First-principles data

Formula & Symmetry & System & Method & Remark & Result \\
\hline
Nb₅Ir & No. 65 & at the lattice parameters of V₅Ir & DFT-r2SCAN & - & softest optical mode frequency at q = 0 (negative if unstable) 162.1 cm-1 \\
ordered SrRu₂SiAs₀.₅P₀.₅ & No. 38 & uniaxial strain ∥ [010]: -3% & r2SCAN+D3(BJ) & - & volume 17.7 Å³ per atom \\
Cs₂CaCd₂S₄ & No. 12 & uniaxial strain ∥ [100]: +2.4% & AM05 & - & volume 29.2 Å³ per atom \\
Ge2SSe3 & Cm & - & SevenNet-l3i5+D3(BJ) (machine-learned potential) & doubtful: it relaxed to a cell whose proportions differ from the given one's by over 8% & softest optical mode frequency at q = 0 (negative if unstable) 60.26 cm-1 \\
Mg₃Ca & No. 139 & - & vdW-DF-cx & - & volume 26.8 Å³ per atom \\
YSc2InN4 & P4/mmm & +1% biaxial strain in the (001) plane & DFT-r2SCAN & - & E_strain 2.733 meV atom⁻¹; mean in-plane stress (negative in compression) 3.627 GPa \\
Ba4O3F2 & C2/m & - & DFT-PBEsol & doubtful: two programs disagree under PBEsol & directionally averaged hole effective mass (harmonic mean) 3.039 m0 \\
Fr2CuAgTiTe4 & C222 & - & DFT-r2SCAN & - & theoretical minimum direct energy gap 1.526 eV \\